{"compound": "Fe5PtNi4(1 1 0) surface", "space_group": "No. 123", "system": "5.4 Å thick film", "method": "DFT (PBEsol)", "mean distance to the nearest neighbour [Å]": 2.443, "distance between the film's outermost nuclei [Å]": 3.882, "shortest distance between two atoms [Å]": 2.397}
{"compound": "MgTe", "space_group": "P6422", "system": "(10-10) surface, 10.3 Å film", "method": "DFT (r2SCAN)", "mean distance to the nearest neighbour [Å]": 2.747, "distance between the film's outermost nuclei [Å]": 7.910, "shortest distance between two atoms [Å]": 2.699}
{"compound": "AuPS4(1 0 0) surface", "space_group": "No. 82", "system": "9.8 Å thick film", "method": "DFT (PBE)", "mean distance to the nearest neighbour [Å]": 2.118, "distance between the film's outermost nuclei [Å]": 8.661, "shortest distance between two atoms [Å]": 2.058}
{"compound": "Ta2Si (ditantalum silicide)", "space_group": "No. 140", "system": "(1 0 1) surface plane, 7.8 Å thick film", "method": "DFT (PBEsol)", "mean distance to the nearest neighbour [Å]": 2.567, "distance between the film's outermost nuclei [Å]": 6.229, "shortest distance between two atoms [Å]": 2.489}
{"compound": "HfZr", "space_group": "P-6m2", "system": "(11-20) surface, 7.9 Å film", "method": "DFT (PBEsol)", "mean distance to the nearest neighbour [Å]": 2.997, "distance between the film's outermost nuclei [Å]": 6.090, "shortest distance between two atoms [Å]": 2.973}
{"compound": "Ga2AlAs2Sb(0 1 0) surface", "space_group": "No. 8", "system": "4.2 Å thick film", "method": "DFT (PBE)", "mean distance to the nearest neighbour [Å]": 2.474, "distance between the film's outermost nuclei [Å]": 3.002, "shortest distance between two atoms [Å]": 2.425}
{"compound": "titanium dioxide(B)", "space_group": "No. 12", "system": "(1 1 0) surface plane, 7.1 Å thick film", "method": "DFT (PBEsol)", "mean distance to the nearest neighbour [Å]": 1.822, "distance between the film's outermost nuclei [Å]": 6.298, "shortest distance between two atoms [Å]": 1.756}
{"compound": "Cu3Al2(0 0 1) surface", "space_group": "No. 12", "system": "12.9 Å thick film", "method": "DFT (PBE)", "mean distance to the nearest neighbour [Å]": 2.527, "distance between the film's outermost nuclei [Å]": 11.52, "shortest distance between two atoms [Å]": 2.471}
{"compound": "CoFe", "system": "(110)-oriented film, t ≈ 10 Å, outermost Fe atoms replaced with Hf", "method": "DFT (PBEsol)", "mean distance to the nearest neighbour [Å]": 2.404, "height between the outermost atoms [Å]": 8.799, "distance from a replaced site to the nearest atom of the rest of the film [Å]": 2.489}
{"compound": "Ru2CoCuAl2(1 0 0) surface", "space_group": "No. 65", "system": "6.2 Å thick film", "method": "DFT (PBE)", "mean distance to the nearest neighbour [Å]": 2.508, "distance between the film's outermost nuclei [Å]": 4.174, "shortest distance between two atoms [Å]": 2.445}
{"compound": "wurtzite zinc telluride(11-20) surface", "space_group": "No. 186", "system": "6.4 Å thick film", "method": "DFT-LDA", "mean distance to the nearest neighbour [Å]": 2.553, "distance between the film's outermost nuclei [Å]": 4.558, "shortest distance between two atoms [Å]": 2.533}
{"compound": "InSc2N3", "space_group": "Immm", "system": "(010) surface, 9.1 Å film", "method": "DFT (PBEsol)", "mean distance to the nearest neighbour [Å]": 2.214, "distance between the film's outermost nuclei [Å]": 6.864, "shortest distance between two atoms [Å]": 2.161}
{"compound": "Zr3WRu2Si3(0 1 0) surface", "space_group": "No. 38", "system": "5.9 Å thick film", "method": "DFT (PBEsol)", "mean distance to the nearest neighbour [Å]": 2.545, "distance between the film's outermost nuclei [Å]": 4.482, "shortest distance between two atoms [Å]": 2.391}
{"compound": "TiNiGe2(1 0 0) surface", "space_group": "No. 31", "system": "3.9 Å thick film", "method": "DFT (r2SCAN)", "mean distance to the nearest neighbour [Å]": 2.439, "distance between the film's outermost nuclei [Å]": 2.886, "shortest distance between two atoms [Å]": 2.393}
{"compound": "Ga4Al2Sb3As3(0 1 0) surface", "space_group": "No. 8", "system": "12.5 Å thick film", "method": "DFT (PBEsol)", "mean distance to the nearest neighbour [Å]": 2.505, "distance between the film's outermost nuclei [Å]": 11.43, "shortest distance between two atoms [Å]": 2.436}
{"compound": "HgTe", "space_group": "F-43m", "system": "(110) surface, 9.4 Å film", "method": "DFT (PBE)", "mean distance to the nearest neighbour [Å]": 2.808, "distance between the film's outermost nuclei [Å]": 7.556, "shortest distance between two atoms [Å]": 2.802}
{"compound": "Al2Cu", "system": "(110) film, about 8 Å thick, with Ru for the outermost Al", "method": "DFT (PBE)", "mean distance to the nearest neighbour [Å]": 2.438, "height between the outermost atoms [Å]": 6.823, "distance from a replaced site to the nearest atom of the rest of the film [Å]": 2.538}
{"compound": "CsCl-type BeCo(1 1 0) surface", "system": "7.3 Å thick film", "method": "DFT (PBE)", "mean distance to the nearest neighbour [Å]": 2.237, "distance between the film's outermost nuclei [Å]": 5.619, "shortest distance between two atoms [Å]": 2.231}
{"compound": "VReB4(11-20) surface", "space_group": "No. 187", "system": "8.6 Å thick film", "method": "DFT (PBEsol)", "mean distance to the nearest neighbour [Å]": 1.865, "distance between the film's outermost nuclei [Å]": 6.997, "shortest distance between two atoms [Å]": 1.654}
{"compound": "Ti2N2O(0 1 0) surface", "space_group": "No. 9", "system": "7.7 Å thick film", "method": "DFT (r2SCAN)", "mean distance to the nearest neighbour [Å]": 1.878, "distance between the film's outermost nuclei [Å]": 6.738, "shortest distance between two atoms [Å]": 1.808}
{"compound": "PaC2 (protactinium dicarbide)", "space_group": "No. 139", "system": "(0 0 1) surface plane, 12.2 Å thick film", "method": "DFT (r2SCAN)", "mean distance to the nearest neighbour [Å]": 1.677, "distance between the film's outermost nuclei [Å]": 10.43, "shortest distance between two atoms [Å]": 1.356}
{"compound": "CoAgCu2(1 1 0) surface", "space_group": "No. 123", "system": "5.7 Å thick film", "method": "DFT (PBE)", "mean distance to the nearest neighbour [Å]": 2.528, "distance between the film's outermost nuclei [Å]": 4.251, "shortest distance between two atoms [Å]": 2.433}
{"compound": "SnGeBi4Te8", "space_group": "No. 12", "system": "2D sheet, number of layers: 2", "method": "rev-vdW-DF2", "mean distance to the nearest neighbour [Å]": 3.060, "height between the outermost atoms [Å]": 25.04, "mean spacing of the layers [Å]": 13.87}
{"compound": "HfZr2N3", "space_group": "Immm", "system": "(010) surface, 4.5 Å film", "method": "DFT (PBEsol)", "mean distance to the nearest neighbour [Å]": 2.216, "distance between the film's outermost nuclei [Å]": 2.359, "shortest distance between two atoms [Å]": 2.170}